Simulation summary

SiH3(NMe2) adsorbed on Si(111), with one OH on each top Si atom, molecularly adsorbed at 0.87 per nm² / RPBE-D3//r2SCAN+rVV10 (remark: not checked against measurements; an idealized termination) / ΔE_ads (negative means binding): -0.56 eV
non-crystalline In–Ga–Zn oxide with [In]:[Ga]:[Zn] = 1:4:1, O atom (bonded to 3 Ga; 2.89 Å from the defect) at an O vacancy holding one H (charge +1; as H on metal; the missing O was bonded to 1 In and 2 Ga; nearest metals Ga at 2.1 Å, In at 2.5 Å, Ga at 2.6 Å, Ga at 3.2 Å and Ga at 3.4 Å) / HSE06 on r2SCAN geometries (remark: such values missed their lab check; a learned potential made the glass) / ¹⁷O quadrupolar coupling constant C_Q: 5.09 MHz
Mo diffusion along the coincidence interface of Ru(0001) with O-terminated α-quartz SiO2(0001), 13:4 coincidence cell, rotation angle 13.9°, SiO2 strained by -0.9% and -0.9% / RPBE (remark: the same calculation in r2SCAN missed its lab check; an idealized interface; a lower path may exist) / activation energy for migration of the Mo–vacancy pair on Ru sites along [2-1-10]: 2.61 eV / activation energy for migration of the Mo–vacancy pair on Ru sites along [01-10]: 2.61 eV
gaseous Sb(NCO)3, name: tris(isocyanato)antimony / ωB97M-V without VV10//ωB97X-D3(BJ) (remark: not checked against measurements) / mean static electronic polarisability: 14.6 Å^3